formula, case, theory, remark, result
amorphous InGaZnO₄ with a low mass density of 5.24 g cm⁻³, "O atom (of a hydroxyl; neighbours Zn at 1.97 Å (which has 4 O), In at 2.12 Å (4 O), In at 2.49 Å (6 O); H at 0.975 Å; 0.97 Å from the defect) at interstitial H (charge +1; as a hydroxyl; nearest metals Zn at 2.4 Å, In at 2.6 Å, In at 2.9 Å, In at 3.1 Å and Ga at 3.2 Å), broadening = 1 eV, energy calibrated to expt. ZnO peak", r2SCAN with a full core hole, such values missed their lab check; a learned potential made the glass, onset of the O K-edge absorption (where the cross-section reaches 0.25 Mb) 533.50 eV; centroid of the O K-edge absorption (over 528 to 548 eV) 539.25 eV; peak energy of the O K-edge absorption (1st of 2 peaks) 536.0 eV; peak energy of the O K-edge absorption (2nd of 2 peaks) 541.1 eV
reaction of the HF₂⁻ anion with Si(OSiH₃)(OH)₂–OSiH₃ (model compound for SiO₂) that cleaves the Si–O linkage in water, "6 additional explicit H₂O, etchant at 1 mol L⁻¹, associative reaction path", ωB97M-V/SMD//B3LYP-D4, this method missed its lab check, electronic energy of the reactant complex relative to the separated reactants -44.4 kJ/mol; electronic energy of the first transition state relative to the separated reactants (Si-F forms) -30.4 kJ/mol; electronic energy of the first intermediate relative to the separated reactants (adduct) -37.5 kJ/mol; electronic energy of the second transition state relative to the separated reactants (H transfer) -34.3 kJ/mol; electronic energy of the second intermediate relative to the separated reactants (adduct) -42.8 kJ/mol; electronic energy of the third transition state relative to the separated reactants (Si-O breaks) -40.2 kJ/mol